polar Pca2₁ Hf0.5Zr0.5O2 containing Gd on 6.25% of cation sites together with compensating O-site vacancies on 1.56% of O sites, (111) film, -2% biaxial strain, Hf15Zr15Gd2O63 SQS cell, homogeneous polarization switching via the tetragonal phase | r²SCAN+rVV10 (remark: 4f levels left out) | volume per cation site (at the transition state) 33.47 Å³ | calculated band gap (at the transition state) 4.06 eV
gas-phase dissociation n-C6H14⁺ → nPr⁺ (rearranged) + nPr, parent molecule: hexane | ωB97M-V//ωB97X-D3(BJ) (remark: not checked against measurements) | dissociation energy at 0 K 0.95 eV
reaction H2* + Cl* → HCl* + H* on Mo(110) precovered with 5.3 Cl per nm², supercell area of 1.12 nm² | RPBE//rev-vdW-DF2 (remark: not checked against measurements; the layer rearranges into a higher form than its reference, and a lower one may exist; an adsorbed state may be short-lived) | reaction energy (each species adsorbed separately) 0.68 eV
the gas-phase dissociative ionization e⁻ + GeMeI2 → GeMeI + I⁺ + 2 e⁻ | r²SCAN-D4//ωB97X-D3(BJ) (remark: not checked against measurements) | thermochemical threshold energy at 0 K 12.07 eV